Formula & Space group & Case & Method & Remark & Result \\
\hline
orthorhombic Ta2WMoP4 & Amm2 & O_P center (next to 1 Mo, 4 Ta and 1 W), 1/12 substitution & PBEsol & - & electronic DOS in a window of about ±0.4 eV centered on the Fermi energy 0.390 states/eV per atom \\
tetragonal Li2MgHg & P4/mmm & - & PBEsol & - & electronic DOS in a window of about ±0.4 eV centered on the Fermi energy 0.369 states/eV per atom \\
C15 NbCr2 & - & - & r²SCAN+rVV10 & doubtful & electronic DOS in a window of about ±0.4 eV centered on the Fermi energy 0.918 states/eV per atom \\
monoclinic Hf2TiCo3Ge2Si & Pm & - & PBE & - & electronic DOS in a window of about ±0.4 eV centered on the Fermi energy 0.660 states/eV per atom; spin polarisation near the Fermi level 4.14 % \\
monoclinic Sn4S3Se3Te2 & Pm & - & PBE & - & electronic DOS in a window of about ±0.4 eV centered on the Fermi energy 0.175 states/eV per atom \\
tetragonal CSi3 & P-4m2 & Si_C[0] center, 32-site supercell & PBEsol & - & electronic DOS in a window of about ±0.4 eV centered on the Fermi energy 0.140 states/eV per atom \\
orthorhombic Ba7Ga4As9 & Pmmn & Si_As center (site 5 of 5), 1/18 substitution & r2SCAN & doubtful & electronic DOS in a window of about ±0.4 eV centered on the Fermi energy 0.145 states/eV per atom \\
CrB & Cmcm & neutral H interstitial, 24-atom cell & r2SCAN & - & electronic DOS in a window of about ±0.4 eV centered on the Fermi energy 0.604 states/eV per atom \\
tetragonal YB2C2 & P4/mbm & Sc_Y center, 1/8 substitution & LDA+SOC & - & electronic DOS in a window of about ±0.4 eV centered on the Fermi energy 0.167 states/eV per atom \\
hexagonal TiMoN2 & P-6m2 & - & PBEsol & - & electronic DOS in a window of about ±0.4 eV centered on the Fermi energy 0.507 states/eV per atom \\
monoclinic Hf2SSe2Te & Pm & V_Se[0] center (site 1 of 2), 24-site supercell & rev-vdW-DF2 & - & electronic DOS in a window of about ±0.4 eV centered on the Fermi energy 0.323 states/eV per atom \\
orthorhombic Sc2Pt3Si2 & Pbam & Si_i[0] center, 28-site supercell & WC & - & electronic DOS in a window of about ±0.4 eV centered on the Fermi energy 0.312 states/eV per atom \\
TaC & F-43m & - & AM05 & - & electronic DOS in a window of about ±0.4 eV centered on the Fermi energy 0.375 states/eV per atom \\
D024 ThPd3 & - & - & PBEsol & - & electronic DOS in a window of about ±0.4 eV centered on the Fermi energy 0.228 states/eV per atom \\
hexagonal molybdenum mononitride (MoN) & P63/mmc & W_Mo center (site 1 of 2), 1/16 substitution & PBE & - & electronic DOS in a window of about ±0.4 eV centered on the Fermi energy 0.441 states/eV per atom \\
tetragonal lithium aluminide (LiAl) & I41/amd & (001) biaxial strain, ε∥ = -0.75% & AM05 & doubtful: the k-mesh, or the interpolation on it, may be too coarse & electronic DOS in a window of about ±0.4 eV centered on the Fermi energy 0.172 states/eV per atom \\
trigonal zirconium ruthenium phosphide (ZrRuP) & P31m & P_Ru[0] center, 27-site supercell & r2SCAN & - & electronic DOS in a window of about ±0.4 eV centered on the Fermi energy 0.443 states/eV per atom \\
tetragonal VWMo2Si8 & I-4m2 & v_Si[0] center (next to 3 Mo, 5 Si and 2 W), 24-site supercell & r2SCAN & - & electronic DOS in a window of about ±0.4 eV centered on the Fermi energy 0.401 states/eV per atom \\
LiTi2O4 spinel & - & Cl_O center, x_Cl = 6.25% & r2SCAN & - & electronic DOS in a window of about ±0.4 eV centered on the Fermi energy 0.399 states/eV per atom \\
trigonal Ti4CN3 & P-3m1 & V_N[0] center (site 2 of 2), 32-site supercell & RPBE & - & electronic DOS in a window of about ±0.4 eV centered on the Fermi energy 0.312 states/eV per atom \\
PtPdNi2Ge4 & Pm & - & PBEsol & - & electronic DOS in a window of about ±0.4 eV centered on the Fermi energy 0.299 states/eV per atom \\
monoclinic Nb4CN3 & Cm & V_Nb[0] center (next to 3 C and 3 N), 24-site supercell & RPBE & - & electronic DOS in a window of about ±0.4 eV centered on the Fermi energy 0.340 states/eV per atom \\
triclinic W6Re & P-1 & Mo_Re center, 1/4 substitution & PBEsol & - & electronic DOS in a window of about ±0.4 eV centered on the Fermi energy 0.596 states/eV per atom \\
beta-tin Si & I41/amd & - & revPBE & - & electronic DOS in a window of about ±0.4 eV centered on the Fermi energy 0.388 states/eV per atom \\
cubic Pb3SiGe4 & P-43m & - & r2SCAN & - & electronic DOS in a window of about ±0.4 eV centered on the Fermi energy 0.118 states/eV per atom \\
Co4Ni3PtB4 & Amm2 & - & PBE & doubtful: the average over energy may be far from the value at the Fermi level itself, and can even change the other way & electronic DOS in a window of about ±0.4 eV centered on the Fermi energy 0.848 states/eV per atom; spin polarisation near the Fermi level -29.86 % \\
triclinic Ta5NbC3 & P1 & V_Ta[0] center (site 2 of 5), 36-site supercell & rev-vdW-DF2 & - & electronic DOS in a window of about ±0.4 eV centered on the Fermi energy 0.427 states/eV per atom \\
Ti4CSe & F222 & - & LDA & - & electronic DOS in a window of about ±0.4 eV centered on the Fermi energy 0.834 states/eV per atom \\
MoAlB MAB phase & Cmcm & - & rSCAN & - & electronic DOS in a window of about ±0.4 eV centered on the Fermi energy 0.205 states/eV per atom \\
tetragonal WMo5 & P4/mmm & - & optB88-vdW & - & electronic DOS in a window of about ±0.4 eV centered on the Fermi energy 0.622 states/eV per atom \\
tetragonal NbTaMo2 & I4/mmm & V_Nb[0] center, -3% biaxial strain in the (001) plane, 32-atom supercell & PBEsol & - & electronic DOS in a window of about ±0.4 eV centered on the Fermi energy 0.725 states/eV per atom \\
η2-AlCu & C2/m & neutral Al-on-Cu antisite (site 1 of 3), 30-atom cell & PBE & - & electronic DOS in a window of about ±0.4 eV centered on the Fermi energy 0.234 states/eV per atom \\